At the r2SCAN+rVV10 level, the reaction MoCl5 → MoCl4* + Cl* at a full inhibitor layer of acetic acid (bound by AcOH → C2H3O2* + H*; 3.2 per nm²) on clean TiSi2(001) with the C54 structure (1.57 nm² cell) (remark: an unconfirmed saddle; the slab has a lower form) shows a r‡(Mo–Cl) for the reacting atoms of 2.96 Å, a r‡(Mo–Si) for the reacting atoms of 2.85 Å and a r‡(Cl–Ti) for the reacting atoms of 2.57 Å.

At the r2SCAN+rVV10 level, the reaction MoCl5 → MoCl4* + Cl* at a full inhibitor layer of butylphosphonic acid (bound by BuPO3H2 → PC4H10O3* + ½ H2; 5.6 per nm²), less one molecule per cell, on bare TiN(100) surface (1.78 nm² cell) (remark: an unconfirmed saddle) shows a r‡(Mo–Cl) for the reacting atoms of 3.62 Å and a r‡(Cl–Ti) for the reacting atoms of 4.55 Å.

At the r2SCAN+rVV10 level, the reaction MoO2Cl2 → MoO2Cl* + Cl* at a full inhibitor layer of ethanol (bound by EtOH → C2H5O* + ½ H2; 5.9 per nm²), less one molecule per cell, on bare Mo(110) surface (1.54 nm² cell) (remark: an unconfirmed saddle; the reference layer relaxed to a lower form) shows a shorter forming-or-breaking Mo-Cl distance at the TS of 2.63 Å, a longer of the two reacting Mo-Cl distances at the TS of 2.79 Å and a transition-state Mo–Mo distance between the reacting atoms of 2.50 Å.

According to r2SCAN+rVV10, the reaction MoCl5 → MoCl4* + Cl* at a full inhibitor layer of 1,2-ethanedithiol (bound by ethanedithiol → C2H4* + 2 S* + H2; 2.0 per nm²), less one molecule per cell, on bare W(110) surface (1.48 nm² cell) (remark: the inhibitors move aside, over an unknown barrier) has a r‡(Mo–Cl) for the reacting atoms of 2.75 Å, a r‡(Mo–W) for the reacting atoms of 2.78 Å and a r‡(Cl–W) for the reacting atoms of 2.50 Å.

At the r2SCAN+rVV10 level, the reaction MoCl5 → MoCl4* + Cl* at a full inhibitor layer of aniline (bound by aniline → C6H6N* + ½ H2; 1.9 per nm²) on bare Ru(0001) (1.57 nm² cell) (remark: an unconfirmed saddle; the inhibitors move aside, over an unknown barrier) shows a r‡(Mo–Cl) for the reacting atoms of 2.93 Å and a r‡(Cl–Ru) for the reacting atoms of 2.52 Å.

According to r2SCAN+rVV10, the reaction MoCl5 → MoCl4* + Cl* at a full inhibitor layer of trimethoxy(propyl)silane (bound by Si(nPr)(OMe)3 → SiC6H15O3* + ½ H2; 1.8 per nm²) on bare Pt(111) surface (1.67 nm² cell) (remark: the inhibitors move aside, over an unknown barrier) has a r‡(Mo–Cl) for the reacting atoms of 2.65 Å, a r‡(Mo–Pt) for the reacting atoms of 2.61 Å and a r‡(Cl–Pt) for the reacting atoms of 3.06 Å.

According to r2SCAN+rVV10, the reaction MoCl5 → MoCl4* + Cl* at a full inhibitor layer of (dimethylamino)trimethylsilane (bound by SiMe3(NMe2) + H* → SiC3H9* + C2H7N; 2.5 per nm²) on native-oxide model for ruthenium consisting of a disordered RuO2 layer on Ru(0001) with 3.8 OH per square nanometre (1.57 nm² cell) (remark: one patch of a glass that a learned potential made) has a r‡(Mo–Cl) for the reacting atoms of 3.19 Å and a r‡(Cl–Ru) for the reacting atoms of 2.47 Å.